Computed values

Ag-Cu compound Ag₅Cu₃ (P4/mmm, No. 123) by PET-OMAD-S (machine-learned potential) → volume 14.7 Å^3/atom
Mg2Zn3S3Te2 (R3m), +2% uniaxial strain along [1-100] by HSE06 hybrid DFT → theoretical band-gap energy 1.48 eV
RbVCl₃ (rubidium vanadium chloride) (P6₃/mmc, No. 194) by PBEsol+DMFT (remark: not the ground state) → largest paramagnetic-state d-shell local moment at long times 2.948 μB, max. instantaneous d moment 3.025 μB
Sr₂Ca₂SbBiO (I4mm, No. 107), uniaxial [001] strain of -2% by DFT (PBEsol) → lowest optical phonon frequency at Γ (imaginary shown as negative) 64.13 1/cm
ordered SrLuCuSe₁.₅S₁.₅ (Cm, No. 8), uniaxial [010] strain of +3% by r2SCAN meta-GGA → total (electronic + ionic) dielectric constant 15.5
In5Ga2P5As2 (R3m) by r2SCAN meta-GGA → theoretical band-gap energy 0.53 eV
Ti2AuC (P63/mmc) by HISS → volume 13.6 Å^3/atom
CsNaS (cesium sodium sulfide) (P6̄m2, No. 187) by HSE06 hybrid DFT → ΔH_f -1.06 eV atom⁻¹
TlNaS (thallium sodium sulfide) (P4/nmm, No. 129) by PET-OMAD-S+D3(BJ) (machine-learned potential) → volume 23.1 Å^3/atom
Hf3ON (R3m), on the lattice of Hf3CN by r2SCAN meta-GGA → density of states within about 0.2 eV of the Fermi energy 0.366 states/eV per atom, free-carrier plasma energy averaged over all directions 4.731 eV, free-carrier plasma energy in the ab plane 3.829 eV, intraband plasma energy for polarisation parallel to the c axis 6.151 eV, orientationally averaged ρλ figure of merit 13.87 10⁻¹⁶ Ω m², product of resistivity and electron mean free path in the ab plane 20.23 10⁻¹⁶ Ω m²
ZnRhF₆ (zinc rhodium fluoride) (R3̄, No. 148) by r2SCAN meta-GGA (remark: without LO-TO splitting) → highest phonon wavenumber at q = 0 (without LO–TO splitting) 613 1/cm
SrLaPt2P2 (P-3m1) by DFT (PBEsol) → volume 21.0 Å^3/atom
BaPtP₂ (barium platinum phosphide) (P2/m, No. 10) by DFT (PBEsol) (remark: without LO-TO splitting) → highest phonon wavenumber at q = 0 (without LO–TO splitting) 388 1/cm
PtGaGe (platinum gallium germanide) (F4̄3m, No. 216) by vdW-DF3-opt2 → volume 18.0 Å^3/atom
MgNiO₂ (magnesium nickel oxide) (Pmmm, No. 47) by HSE06+BSE → E_B of the lowest-lying direct exciton 3.424 eV
CaSWO₆ (P3, No. 143) by HSE06 hybrid DFT → theoretical band-gap energy 4.46 eV
Ga5As4Sb (Cm) by optB88-vdW (remark: doubtful: it includes the strain energy of another functional's geometry) → ΔH_f -0.28 eV atom⁻¹
NaSnGaF6 (P312) by mBEEF → electron effective mass 0.68 m0
KNaO (potassium sodium oxide) (P4/nmm, No. 129) by r²SCAN0 → theoretical band-gap energy 4.93 eV
Mg2CdZnTe4 (I-42m) by HSE06 hybrid DFT → theoretical band-gap energy 2.41 eV
MgCdZn2O4 (I-42m) by PET-MAD-S 1.6+D3(BJ) (machine-learned potential) (remark: without LO-TO splitting) → highest phonon wavenumber at q = 0 (without LO–TO splitting) 562 1/cm
Sr-Sc-Pt-Zn compound SrScPt₂Zn (F222, No. 22) by DFT-LDA → volume 20.1 Å^3/atom
SnTaNbO₆ (tin tantalum niobium oxide) (Cm, No. 8), -1% isotropic strain within the (001) plane by SevenNet-l3i5 (machine-learned potential) (remark: without LO-TO splitting) → highest phonon wavenumber at q = 0 (without LO–TO splitting) 800 1/cm
YCo2BSi (I4mm), on the lattice of ScCo2BSi by HSE06 hybrid DFT → density of states within about 0.2 eV of the Fermi energy 0.248 states/eV per atom
CsRbSb2STe3 (P1) by r2SCAN meta-GGA → ⟨ε_∞⟩ 6.111, long-wavelength index of refraction (isotropic average) 2.472
Ag-Sn compound Ag₅Sn (P6̄2m, No. 189), under biaxial strain of +2% in the (0001) plane, other dimensions fixed by HSE06 hybrid DFT (remark: doubtful) → strain-induced change in total energy 8.488 meV/atom
ordered In₀.₅Ga₀.₅YN₂ (R3m, No. 160), +3.6% strain along the [112̄0] axis, no transverse cell relaxation by TASK → theoretical band-gap energy 1.49 eV
PbGe₂Te₃ (Cm, No. 8) by DFT (PBEsol) (remark: doubtful) → harmonic mean of the directional hole effective masses 0.104 m0
ordered Mg₀.₂₅Hg₀.₂₅Zn₀.₅Se (I4̄2m, No. 121) by HSE06 hybrid DFT → theoretical band-gap energy 1.91 eV
ordered VMo₀.₅W₀.₅O₅ (P4̄, No. 81) by r²SCAN+D3(BJ)-ATM (remark: not the ground state) → volume 13.1 Å^3/atom
SnHfS₂Se₂ (Cm, No. 8) by r²SCAN+D3(BJ) → volume 24.6 Å^3/atom
BaPBiO₆ (P312, No. 149), using the BaVBiO₆ cell parameters by r²SCAN0+SOC → theoretical band-gap energy 3.35 eV